r2SCAN+rVV10 run on C5H22B11NSn (space group P-1) finished: electron mass (at 11° from a) = 3.2 m_e, electron mass (at 19° from the normal to the ac plane) = 11 m_e, electron mass (at 20° from c) = 19 m_e
r²SCAN run on LaFeCoP2 (lanthanum iron cobalt phosphide) (space group I-4m2) finished: shear modulus = 82.6 GPa, Young's modulus = 206 GPa, Poisson ratio = 0.25, density = 6.63 g/cm³, hydrostatic bulk modulus = 131 GPa, universal anisotropy index = 0.56
r²SCAN run on intermetallic Hf3Zr3NiSn2 (space group P-62m) finished: reflectance (450 nm) = 43 %, reflectance (550 nm) = 49 %, reflectance (633 nm) = 52 %, reflectance (650 nm) = 52 %
r²SCAN run on K2PuW3O12 (space group R-3m) finished: distance to the next valence band of its spin = 0.23 eV
r2SCAN shifted to the HSE06 gap run on HgAu2F8 (mercury gold fluoride) (space group P4/mcc) finished: onset of direct absorption at 1 per μm = 4.30 eV, computed onset above band gap = 0.66 eV, onset of direct absorption at 10 per μm = 4.80 eV, direct absorption at 589 nm = 0.00 per μm, efficiency of an ideal solar cell 0.5 μm thick by direct absorption = 0.0 %
HSE06 run on TbMnO4 (space group I41/amd) (remark: 4f levels left out) finished: computed band gap = 3.13 eV
r2SCAN+U run on MgV2O2(PO4)2 (space group P1) finished: volume = 11.3 Å³/atom
r2SCAN + SOC run on BaCaZnP2 (barium calcium zinc phosphide) (space group Cmc2_1) finished: valence spin splitting = 16 meV, valence spin splitting coefficient α = 0.49 eV Å, conduction spin splitting = 0.00 meV